Within r²SCAN with HSE06 band edges, Ge-site Ni (Ni<sub>Ge</sub>) in Na<sub>4</sub>GeO<sub>4</sub> (space group P-1) (growth conditions giving the lowest defect formation energy) is found to have a formation energy (E<sub>F</sub> = E<sub>g</sub>/2) of 0.35 eV.
Within r²SCAN+rVV10 with HSE06 band edges, Sn-site Mn (Mn<sub>Sn</sub>) in ZnSnSbAs (space group Cc) (growth conditions giving the lowest defect formation energy) (remark: further charges may be stable) is found to have a formation energy (E<sub>F</sub> = E<sub>g</sub>/2) of 0.93 eV.
Within r²SCAN with HSE06 band edges, Ba on the Zr site (Ba<sub>Zr</sub>) in Ruddlesden-Popper Ba<sub>2</sub>ZrO<sub>4</sub> (growth conditions giving the lowest defect formation energy) (remark: further charges may be stable) is found to have a formation energy (E<sub>F</sub> = E<sub>g</sub>/2) of 2.26 eV.
Al on Ti's site in Y4Ti3GeO14 (space group R-3m) (in the growth that favours it most) was studied in r²SCAN with HSE06 band edges (remark: further charges may be stable), where its formation energy (E<sub>F</sub> = E<sub>g</sub>/2) equals 0.21 eV.
Within r²SCAN+rVV10 with HSE06 band edges, Mo-site Nb (Nb<sub>Mo</sub>) in 2H-MoS<sub>2</sub> (growth conditions giving the lowest defect formation energy) is found to have a formation energy (E<sub>F</sub> = E<sub>g</sub>/2) of -0.50 eV.
Ti-site Al (Al<sub>Ti</sub>) in Ba<sub>2</sub>TiSnO<sub>6</sub> (space group Fm-3m) (growth conditions giving the lowest defect formation energy) was studied in r²SCAN with HSE06 band edges, where its formation energy (E<sub>F</sub> = E<sub>g</sub>/2) equals 0.37 eV.
Within r²SCAN with HSE06 band edges, Ta-site vanadium in wolframite-type GaTaO<sub>4</sub> (growth conditions giving the lowest defect formation energy) (remark: further charges may be stable) is found to have a formation energy (E<sub>F</sub> = E<sub>g</sub>/2) of 0.58 eV.
Within r²SCAN with HSE06 band edges, Ba-site Nd (Nd<sub>Ba</sub>) in sanbornite (BaSi<sub>2</sub>O<sub>5</sub>) (growth conditions giving the lowest defect formation energy) (remark: further charges may be stable) is found to have a formation energy (E<sub>F</sub> = E<sub>g</sub>/2) of -0.25 eV.
Al on Sn's site in BiSnSbO6 (space group P312) (in the growth that favours it most) was studied in r²SCAN with HSE06 band edges (remark: further charges may be stable), where its formation energy (E<sub>F</sub> = E<sub>g</sub>/2) equals 0.06 eV.
Within r²SCAN with HSE06 band edges, a Zr self-interstitial (Zr<sub>i</sub>) in BaZrO<sub>3</sub> (space group R-3c) (growth conditions giving the lowest defect formation energy) is found to have a formation energy (E<sub>F</sub> = E<sub>g</sub>/2) of 0.30 eV.
Within r²SCAN with HSE06 band edges, Mg-site Al (Al<sub>Mg</sub>) in modified spinel Mg<sub>2</sub>SiO<sub>4</sub> (8g position, fractional coordinates 0.25, 0.63, 0.25, growth environment where the defect forms most readily) (remark: further charges may be stable) is found to have a formation energy (E<sub>F</sub> = E<sub>g</sub>/2) of -0.23 eV.
Within r²SCAN with HSE06 band edges, O-site N (N<sub>O</sub>) in YZnPO (space group R-3m) (growth conditions giving the lowest defect formation energy) is found to have a formation energy (E<sub>F</sub> = E<sub>g</sub>/2) of -0.08 eV.
Ba-site La (La<sub>Ba</sub>) in BaPdTeO<sub>6</sub> (space group P312) (Δμ from equilibrium with the host's decomposition products) was studied in r²SCAN with HSE06 band edges (remark: further charges may be stable), where its formation energy (E<sub>F</sub> = E<sub>g</sub>/2) equals 0.19 eV.
Within r²SCAN with HSE06 band edges, Hf-site B (B<sub>Hf</sub>) in monoclinic HfO<sub>2</sub> (space group P2<sub>1</sub>/c) (growth conditions giving the lowest defect formation energy) is found to have a formation energy (E<sub>F</sub> = E<sub>g</sub>/2) of 1.18 eV.
Within r²SCAN with HSE06 band edges, Sb on Sn's site in Sn(SO3)2 (space group P21/c) (in the growth that favours it most) is found to have a formation energy (E<sub>F</sub> = E<sub>g</sub>/2) of 1.31 eV.
Within r²SCAN with HSE06 band edges, Ti-site Al (Al<sub>Ti</sub>) in ordered PbZr<sub>0.5</sub>Ti<sub>0.5</sub>O<sub>3</sub> (space group R3m) (growth conditions giving the lowest defect formation energy) is found to have a formation energy (E<sub>F</sub> = E<sub>g</sub>/2) of 0.04 eV.